formula & symmetry & case & lab value & method & remark & result \\
\hline
AlO$_{3}$Y & #140 & - & AlO3Y (perovskite, Pnma): formation enthalpy -1813.4 kJ/mol (298 K) & DFT (PBEsol) & - & E$_{f}$ -3.43 eV per atom \\
CoCu$_{5}$Ni$_{4}$ & #187 & 20 GPa & - & DFT (PBEsol) & doubtful & density of electronic states g(E) within roughly 0.2 eV on either side of the Fermi level 0.841 states/eV per atom; maximum local spin moment 1.417 Bohr magnetons \\
CaHgSb & P-62m & - & - & DFT (PBEsol) & - & theoretical band gap E$_{g}$ 0.00 eV \\
Ag$_{3}$BY & #221 & with the lattice vectors of YRh$_{3}$B & - & PET-OMat-S (machine-learned potential) & - & polycrystalline longitudinal elastic wave velocity v$_{l}$ 5.822 km s⁻¹; v$_{t}$ (polycrystal) 2.580 km s⁻¹; elastic Debye temperature θ$_{D}$ 353.1 K \\
BInSb$_{2}$ & #8 & - & - & DFT (PBE) & - & density of electronic states g(E) within roughly 0.2 eV on either side of the Fermi level 0.446 states/eV per atom \\
Cu$_{3}$NPd & #221 & +3% equibiaxial strain in (110) & - & DFT (PBE) & - & volume per atom 12.1 Å^3/atom \\
Ge$_{3}$Ta$_{5}$ & #140 & +1% equibiaxial strain in (001) & - & DFT (r2SCAN) & - & volume per atom 16.7 Å^3/atom \\
B$_{2}$CoNi & #123 & - & - & AM05 & - & E$_{f}$ -0.12 eV per atom \\
Al$_{2}$SrTe$_{4}$ & #97 & with the lattice vectors of BaAl$_{2}$Te$_{4}$ & - & PET-OMat-S (machine-learned potential) & - & single-crystal elastic constant C44 12.11 GPa; Poisson's ratio ν$_{H}$ in the Hill approximation 0.263; polycrystalline longitudinal elastic wave velocity v$_{l}$ 2.578 km s⁻¹; v$_{t}$ (polycrystal) 1.462 km s⁻¹; elastic Debye temperature θ$_{D}$ 145.6 K \\
Ag$_{2}$AlCu$_{2}$ & #71 & +2.4% biaxial (100) strain at constant perpendicular cell length & - & EAM (force field) & - & strain energy per atom 13.79 meV per atom; mean in-plane stress σ$_{∥}$ (positive = tensile) 5.680 GPa \\
Au$_{2}$Ba & #191 & - & - & DFT (PBEsol) & without LO-TO splitting & ω$_{max}$(Γ) 110 1/cm \\
AsCsF$_{6}$ & #148 & with the lattice vectors of CsSbF$_{6}$ & - & PBE0 & - & theoretical band gap E$_{g}$ 7.99 eV \\
N$_{3}$NbTiV & #44 & +1.5% equibiaxial strain in (100) & - & MACE-MPA-0 (machine-learned potential) & - & strain energy per atom 5.402 meV per atom; mean in-plane stress σ$_{∥}$ (positive = tensile) 5.852 GPa \\
C$_{4}$CdN$_{4}$S$_{4}$Zn & #82 & uniaxial ε_[001] = +2.4%, ε$_{⊥}$ = 0 & - & DFT (PBEsol) & doubtful & average electron effective mass 2.60 mₑ \\
AgAs$_{2}$ & #58 & - & - & DFT (PBE) & - & volume per atom 23.0 Å^3/atom \\
C$_{3}$Pb$_{2}$Si$_{3}$Sn$_{2}$ & #156 & - & - & DFT (r2SCAN) & doubtful: it includes the strain energy of another functional's geometry & E$_{f}$ 0.38 eV per atom \\